Task: estimate the PBE+D3 result for SnZn5S6 (space group P3m1).
Answer: harmonic mean of the directional hole effective masses 0.569 mₑ

Task: estimate the DFT (PBE) result for Cr4Zr2Si5 (space group Ibam).
Answer: magnetic moment 0.00 μB/atom

Q: What does DFT (PBEsol) give for an isolated sheet of WHfSe₂Te₂?
A: The ΔHf is -0.50 eV per atom.

Task: estimate the DFT (PBE) result for Al₃B₄N₆P (space group Imm2, no. 44).
Answer: average volume per atom 8.6 Å3/atom

Task: estimate the DFT (LDA) result for Sn₃GeO₄ (space group Cm, no. 8).
Answer: calculated energy gap 0.54 eV

Task: estimate the DFT (PBEsol) result for CSiO₄ (space group Imm2, no. 44) (remark: doubtful).
Answer: harmonic mean of the directional hole effective masses 1.548 mₑ

Task: estimate the DFT (LDA) result for RbW2O6 (space group Fd-3m) (+0.8% biaxial strain in the (001) plane) (remark: doubtful: the average over energy may be far from the value at the Fermi level itself, and can even change the other way).
Answer: DOS within ~0.4 eV of EF 0.502 states/eV per atom

Q: What does SevenNet-l3i5 (machine-learned potential) give for ZrHfN (space group Cmmm, no. 65) (-2.4% biaxial strain parallel to (100))?
A: The average volume per atom is 15.5 Å3/atom.